DFT results

amorphous Zr48Ti21Ga16Al15 oxide / r²SCAN+rVV10 (remark: a learned potential made the glass; this method failed its lab check; its conductivities tend to be low) / AF thermal conductivity at 600 K: 1.25 W/(m·K)
amorphous Zn54In46 oxide / r²SCAN+rVV10 (remark: a learned potential made the glass) / density: 6.273 g/cc / Young's modulus: 98.955 GPa / mean coordination of the cations: 4.793 / avg. bond length: 2.076 angstrom / energy of formation ΔE_f: -1.648 eV atom⁻¹
amorphous Ti91Ta9 oxide / r²SCAN with HSE06's shift (remark: a learned potential made the glass) / computed Tauc band gap: 4.056 eV / refractive index (633 nm): 2.427
a-GeSe (atomic ratio Ge:Se = 31:69) / r2SCAN meta-GGA (remark: a learned potential made the glass) / DC dielectric constant: 8.205
a-GeAsSe (atomic ratio Ge:As:Se = 25:31:44) / r²SCAN+rVV10 (remark: a learned potential made the glass) / density: 4.47 g/cc
amorphous WCuAl alloy (atomic ratio W:Cu:Al = 59:29:12) / r2SCAN meta-GGA (remark: a learned potential made the glass; some cells are partly ordered) / harmonic c_V at 500 K: 0.187 J g⁻¹ K⁻¹ / harmonic c_V at 600 K: 0.189 J g⁻¹ K⁻¹
a-La2Si2O7, substitutional Cu impurity at the Si site (Cu_Si), site-averaged / HSE06 hybrid DFT (remark: this method missed its lab check; a learned potential made the glass) / unrelaxed charge transition level from E_VBM, 0 → -1 in the 0 geometry: 3.02 eV / 0 → -1 charge transition level below the conduction band bottom, atoms fixed in the relaxed structure of charge state 0: 2.88 eV / unrelaxed charge transition level from E_VBM, -1 → -2 in the -1 geometry: 3.37 eV / -1 → -2 charge transition level below the conduction band bottom, atoms fixed in the relaxed structure of charge state -1: 2.47 eV / unrelaxed charge transition level from E_VBM, -2 → -1 in the -2 geometry: 0.60 eV / -2 → -1 charge transition level below the conduction band bottom, atoms fixed in the relaxed structure of charge state -2: 5.24 eV
amorphous Si-B-O-N (cation ratio Si:B = 66:34, N/(N+O) = 0.6) / r²SCAN+rVV10 (remark: a learned potential made the glass) / harmonic c_V at 500 K: 1.04 J g⁻¹ K⁻¹ / harmonic c_V at 600 K: 1.12 J g⁻¹ K⁻¹
a-Ta2O5, substitutional Si impurity at the Ta site (Si_Ta) / HSE06 hybrid DFT (remark: this method missed its lab check; a learned potential made the glass; only 3 of 6 sites gave a value) / site-to-site standard deviation of the vertical transition level (0 → -1) relative to the valence band maximum: 0.27 eV / site-to-site standard deviation of the vertical transition level (-3 → -2) relative to the valence band maximum: 0.41 eV
amorphous As–Te–Se–S (27 at.% As, 29 at.% Te, 17 at.% Se and 27 at.% S) / r²SCAN+rVV10 (remark: a learned potential made the glass; its conductivities tend to be high) / amorphous limit of thermal conductivity (Cahill–Pohl) at 300 K: 0.26 W/(m·K) / high-temperature k_min from the Cahill model: 0.27 W/(m·K) / P-wave velocity V_P: 2.21 km s⁻¹ / S-wave velocity: 1.21 km s⁻¹
a-Zn21.4Sn11.7Ga8.8O58.1 / r²SCAN+rVV10 (remark: a learned potential made the glass) / mean Born charge of Ga: 2.96 e / mean Born charge of O: -2.04 e / mean Born charge of Sn: 3.98 e / mean Born charge of Zn: 2.16 e
a-SiCNO (atomic ratio Si:C:N:O = 64:17:11:8, density 2.235 g/cm³) / r²SCAN with HSE06's shift (remark: a learned potential made the glass; this method failed a lab check: refractive index) / refractive index (633 nm): 3.105
a-SiN1.333, substitutional Rh impurity at the Si site (Rh_Si) / HSE06 hybrid DFT (remark: this method failed its lab check in oxides; a learned potential made the glass) / standard deviation of the (+1/0) charge transition level above the VBM across sites: 0.37 eV / standard deviation of the (0/-1) charge transition level above the VBM across sites: 0.41 eV / standard deviation of the (-1/-2) charge transition level above the VBM across sites: 0.71 eV / standard deviation of the (-2/-3) charge transition level above the VBM across sites: 0.94 eV / standard deviation of the (0/-2) charge transition level above the VBM across sites: 0.48 eV
a-GeTe (atomic ratio Ge:Te = 42:58) / r²SCAN+rVV10 (remark: a learned potential made the glass; this method failed its lab check; its conductivities tend to be low) / AF thermal conductivity at 600 K: 0.167 W/(m·K)
a-Al16.5Si14.6Zr3.8B3.4O51.8N9.9 / r²SCAN+rVV10 (remark: a learned potential made the glass; this method failed its lab check; its conductivities tend to be low) / AF thermal conductivity at 600 K: 1.24 W/(m·K)
a-Zn28.8Ga11.9In5O54.2 / r²SCAN+rVV10 (remark: a learned potential made the glass) / density: 5.660 g/cc / Young's modulus: 93.761 GPa / mean coordination of the cations: 4.354 / avg. bond length: 1.976 angstrom / energy of formation ΔE_f: -1.711 eV atom⁻¹